Calculated properties

orthorhombic ZnCd$_{4}$S$_{2}$Se$_{3}$(100) surface in Imm2, 8.3 Å thick layer; PBEsol; ionization energy: 5.84 eV
monoclinic NbTaO$_{5}$(010) surface in P2$_{1}$/m, 3.8 Å thick layer; r2SCAN+D3(BJ)-ATM; ionization energy: 7.06 eV